compound  space group  case  theory  remark  result
m-HfO₂  -  P_Hf center, total magnetic moment 1 μB for q = 0 and 0 μB for q = -1  r²SCAN + one-dimensional multiphonon theory with HSE06 coupling  one charge is never the lowest (negative U); such values missed their lab check badly, and real capture can be far faster  σn(T = 300 K) for direct multiphonon capture of an electron at a defect of charge 0 5.1e-18 cm²
wurtzite GaN  -  F_N center, total magnetic moment 1 μB for q = +1 and 0 μB for q = 0  HISS + one-dimensional multiphonon theory with HSE06 coupling  one charge is never the lowest (negative U); near or past the s-wave limit, so it only shows fast capture; such values missed their lab check badly, and real capture can be far faster  σn(T = 300 K) for direct multiphonon capture of an electron at a defect of charge +1 5.8e-12 cm²
monoclinic ZrO₂  -  Hg_Zr center, total spin moment of 1 μB in the +1 charge state and 0 μB in the 0 charge state, with a metastable structure in the +1 charge state  DD-r²SCAN + one-dimensional multiphonon theory with HSE06 coupling  the host also self-traps holes; from an extrapolated curve; such values missed their lab check badly, and real capture can be far faster  hole capture cross section by direct multiphonon emission at room temperature for the defect in charge state 0 1.8e-15 cm²
α-Al2O3  R-3c  interstitial Ru, net spin 1 μB at charge -1 and 0 μB at charge -2  r²SCAN + one-dimensional multiphonon theory with HSE06 coupling  one charge is never the lowest (negative U); such values missed their lab check badly, and real capture can be far faster  σn(T = 300 K) for direct multiphonon capture of an electron at a defect of charge -1 2.1e-16 cm²
alpha-quartz SiO₂  P3₂21, No. 154  Se_O center, total magnetic moment 1 μB for q = +1 and 0 μB for q = 0  r²SCAN + one-dimensional multiphonon theory with HSE06 coupling  such values missed their lab check badly, and real capture can be far faster  hole capture cross section by direct multiphonon emission at room temperature for the defect in charge state 0 1.5e-16 cm²
InGaZnO4  P2/m  Li on Zn's site next to a vacancy of In, with its cations ordered, on the In site with 6 O neighbours at a mean 2.19 Å, net spin 3 μB at charge +1 and 2 μB at charge 0  HISS + one-dimensional multiphonon theory with HSE06 coupling  the same atoms are lower as another defect; the carrier changes its orbital on the way; from an extrapolated curve; such values missed their lab check badly, and real capture can be far faster  hole capture cross section by direct multiphonon emission at room temperature for the defect in charge state 0 6.1e-15 cm²
4H-SiC  -  Ag_Si center, Si(h) site, total magnetization 3 μ_B (q = 0) and 2 μ_B (q = -1)  HSE06 + one-dimensional multiphonon theory  the spin is unsure; from an extrapolated curve; other routes probably dominate; such values missed their lab check badly, and real capture can be far faster  σn(T = 300 K) for direct multiphonon capture of an electron at a defect of charge 0 1.2e-23 cm²; σn(T = 150 K) for direct multiphonon capture of an electron at a defect of charge 0 6.7e-24 cm²; σn(T = 450 K) for direct multiphonon capture of an electron at a defect of charge 0 3.7e-23 cm²; direct multiphonon rate coefficient for electron capture at room temperature into the defect with initial charge q = 0 2.3e-16 cm³/s; Eσ for electron capture near 300 K, initial charge state q = 0 0.05 eV
beta-Si3N4  P63/m  Sn on Si's site, net spin 0 μB at charge 0 and 1 μB at charge -1  r²SCAN + one-dimensional multiphonon theory with HSE06 coupling  one charge is never the lowest (negative U); the carrier changes its orbital on the way; from an extrapolated curve; near or past the s-wave limit, so it only shows fast capture; such values missed their lab check badly, and real capture can be far faster  σn(T = 300 K) for direct multiphonon capture of an electron at a defect of charge 0 1.7e-16 cm²